First-principles data

Q: What does r2SCAN give for Fe2 Ir1 Sc6 [Immm, #71]?
A: The average volume per atom is 19.3 A^3/atom.